First-principles data

Compound	Symmetry	Case	Theory	Remark	Result
Ir5Ge7	I4mm, tetragonal	neutral germanium monovacancy (site 1 of 3), supercell of 36 atoms, under germanium-rich conditions	PBEsol	-	formation energy 2.7 eV
Si4C3Ge	Pmn21, orthorhombic	-	r2SCAN+D3(BJ)	-	formation energy 0.1 eV per atom
Y3Bi2S	P-3m1, trigonal	(11-20) facet, slab thickness = 8.4 Å	r2SCAN	doubtful	work function 3.6 eV
AgCuAu2Sn2	Immm, orthorhombic	(001) facet, slab thickness = 6.8 Å	LDA	doubtful	density of states within about 0.2 eV of the Fermi level 0.410 states/eV per atom
Cr2NiB2	Immm, orthorhombic	-	PBEsol	-	lowest optical phonon at the zone centre (negative if imaginary) 206.7 cm⁻¹
Na2AcSbTe4	P2/m, monoclinic	tellurium-site bismuth (next to 2 Ac, 3 Na and 1 Sb), substitution level 1/16	r2SCAN	doubtful: the cells may differ in a second way, such as a distortion that only some of them made, so their differences needn't come from the stated change	lattice constant b 4.711 Å; change in volume per atom 1.922 %
SrIn2Bi	-	slab model of the (100) surface, ~10 Å thick, indexed on the ordered crystal's axes	HSE06	doubtful	density of states within about 0.2 eV of the Fermi level 0.377 states/eV per atom
NbRhCo4	F-43m, cubic	neutral rhodium antisite on the niobium site, 24-atom supercell	HSE06	-	density of states within about 0.4 eV of the Fermi level 0.481 states/eV per atom; spin polarisation near the Fermi level -31.39 %; net spin moment of the cell 30.93 μB; largest spin moment on one atom 2.125 μB
CaAgBi	Cmc21, orthorhombic	-	MS1	-	theoretical gap between filled and empty levels 0.000 eV
AlNbO4	C2/c, monoclinic	(010) facet, slab thickness = 15.1 Å	PBEsol	-	surface energy 1.7 J/m²
Mg3Ga	Pm-3m	-	r2SCAN	-	volume 20 Å³ per atom
HfMoSn2Se8	C2/m, monoclinic	nanosheet, 2-layer	r2SCAN+rVV10	not the ground state	density of states within about 0.2 eV of the Fermi level 0.315 states/eV per atom; spin polarisation near the Fermi level 61.09 %; largest spin moment on one atom 1.576 μB
SrZrCu10	Pmmm, orthorhombic	neutral copper monovacancy (site 4 of 5), 24-atom supercell	PBEsol	-	density of states within about 0.4 eV of the Fermi level 0.563 states/eV per atom
AuAlClBr3	P1	sheet, 2 layers	r2SCAN+D4	-	cleavage energy 0.2 J/m²
SrScCuTe3	Cmcm, orthorhombic	(110) facet, slab thickness = 8.0 Å	HSE06	-	surface energy 0.5 J/m²
GeBiTe3	P-31m, trigonal	tellurium-site phosphorus, substitution level 1/18	r2SCAN+D3(BJ)	-	theoretical widest gap near the Fermi level 0.586 eV; theoretical gap between filled and empty levels 0.000 eV